Calculated properties

Within DFT-r2SCAN, Se on the O site in cubic In2O3 (total magnetization (μB): 1 for q = +1, 0 for q = 0) (remark: one charge is never the lowest (negative U); the host also self-traps holes; from an extrapolated curve; such barriers missed their lab check, and real ones can be far lower) is found to have a ΔE_b for hole capture, q = 0 (classical, from potential energy curves along the configuration coordinate) of 0.00 eV.
Within DFT-r2SCAN, an O interstitial next to a missing Si atom in zinc-blende Si0.5Ge0.5 [F-43m, No. 216] (chemically ordered alloy, total spin moment of 1 μ_B in the -1 charge state and 0 μ_B in the -2 charge state) (remark: the same atoms are lower as another defect; such barriers missed their lab check, and real ones can be far lower) is found to have a classical thermal barrier for electron capture from the 1D configuration-coordinate model, starting charge state -1 of 0.00 eV, a Marcus electron-capture barrier, q = -1 of 0.00 eV and a Marcus barrier height for hole trapping at the defect with charge -2 of 0.64 eV.
Within HISS, Al on Si's site next to Sn on Si's site in α-quartz SiO2 [P3221] (net spin 0 μB at charge -1 and 1 μB at charge -2) (remark: the same atoms are lower as another defect; the pair isn't bound at some charges; such barriers missed their lab check, and real ones can be far lower) is found to have a classical thermal barrier for electron capture from the 1D configuration-coordinate model, starting charge state -1 of 0.26 eV and a Marcus electron-capture barrier, q = -1 of 0.18 eV.
Ta on the Al site in 2H-AlN (total magnetization (μB): 2 for q = 0, 3 for q = -1) was studied in HISS (remark: the carrier changes its orbital on the way; from an extrapolated curve; such barriers missed their lab check, and real ones can be far lower), where its classical thermal barrier for electron capture from the 1D configuration-coordinate model, starting charge state 0 equals 0.01 eV.
Within DD-r²SCAN, Ir on the Ga site in monoclinic Ga2O3 (Ga site with O coordination number 6 and average bond distance 2.00 Å, supercell moment 1 μB for charge +1, 0 μB for charge 0) (remark: such barriers missed their lab check, and real ones can be far lower) is found to have a classical thermal barrier for electron capture from the 1D configuration-coordinate model, starting charge state +1 of 0.94 eV and a Marcus electron-capture barrier, q = +1 of 0.94 eV.
Within HISS, a H interstitial next to W on the Hf site in monoclinic HfO2 (total magnetic moment 2 μB for q = -1 and 1 μB for q = -2, metastable configuration at q = -1) (remark: such barriers missed their lab check, and real ones can be far lower) is found to have a classical thermal barrier for electron capture from the 1D configuration-coordinate model, starting charge state -1 of 0.05 eV and a Marcus electron-capture barrier, q = -1 of 0.07 eV.
Within DFT-r2SCAN, N on the O site in cubic O3Y2 [Ia-3, No. 206] (total magnetization (μB): 2 for q = +3, 1 for q = +2) (remark: it has rearranged away from the named sites; one charge is never the lowest (negative U); the host also self-traps holes; such barriers missed their lab check, and real ones can be far lower) is found to have a ΔE_b for hole capture, q = +2 (classical, from potential energy curves along the configuration coordinate) of 0.10 eV.
Within DD-r²SCAN, C on the O site in monoclinic O2Zr [P21/c, No. 14] (at the O site with 4 Zr neighbors (average distance 2.21 Å), spin moment 0 μB in the 0 charge state and 1 μB in the -1 charge state, with the 0 charge state in a metastable structure) (remark: one charge is never the lowest (negative U); a lower electronic state was found; the carrier changes its orbital on the way; one vibration describes it poorly; from an extrapolated curve; such barriers missed their lab check, and real ones can be far lower) is found to have a classical thermal barrier for electron capture from the 1D configuration-coordinate model, starting charge state 0 of 0.07 eV.